With HSE06, we obtain for hexagonal caesium tetrafluoroaluminate a computed band gap of 9.18 eV. Calculations on ThGeH [P-6m2] with PBE yield a ΔH_f of -0.48 eV/atom. Calculations on ZnGaBO4 [I-4] with HSE06 yield a net magnetic moment μ of 0.00 Bohr magnetons per atom. Calculations on ScGaO3 [C2/m] with an optimally tuned hybrid with spin-orbit coupling yield a computed band gap of 6.28 eV. Calculations on KGaPb2 [P4/mmm] with r2SCAN+rVV10 yield a mass density of 6.59 g/cc, an E_compound − E_competing phases of 67 meV/atom, a cohesive energy of 2.68 eV/atom and a DOS(E_F) of 0.40 per eV per atom. Calculations on rock-salt caesium chloride with rev-vdW-DF2 yield a mass density of 3.36 g/cc. Measurements on it find a density of 3.23 g/cm³ (halite type, high-temperature phase). Calculations on K2SbAsSe4 [C2] with the Bethe-Salpeter equation (on r2SCAN's bands) yield a lowest singlet exciton binding energy from the Bethe–Salpeter equation of 0.242 eV, an energy separation from S_1 to the first bright excitonic state of 34 meV, an energy of the first non-dark singlet exciton relative to the lowest singlet of 0.000 meV, a total oscillator strength per unit volume of the lowest-energy bright exciton of 0.41 per nm³, an oscillator strength of the first bright exciton along its strongest polarization direction of 1.2 per nm³ and a ΔE_ST of 103.2 meV. With r2SCAN, we obtain for NaVWO6 [Ima2] a net magnetic moment μ of 0.00 Bohr magnetons per atom. With r2SCAN, we obtain for Pb2ScSbO6 (lead scandium antimonate) [R3] an average electron effective mass of 0.97 m₀. With r2SCAN+rVV10, we obtain for CaInCl3 [R-3] a ΔH_f of -2.04 eV/atom. With PBEsol, we obtain for YCu2Ge2 [I4/mmm] a bulk resistivity at room temperature of 12.4 μΩ·cm. With PET-OMAD, Reuss's bound at 300 K, on a structure that the potential relaxed and DFT didn't, we obtain for Y2CoAlO6 [R-3] a Reuss bulk modulus at 300 K from a machine-learning interatomic potential of 191.9 GPa. Calculations on LiSnBr3 [R3c] with r2SCAN yield a ΔH_f of -1.18 eV/atom. With r2SCAN, we obtain for Ba2SnS3F2 [Pnma] a net magnetic moment μ of 0.00 Bohr magnetons per atom. With HSE06, we obtain for Tl4WO5 [P-1] an atomic volume of 20.0 A^3/atom. With r2SCAN, we obtain for Nb2C (niobium hemicarbide) [P-3m1] a net magnetic moment μ of 0.00 Bohr magnetons per atom.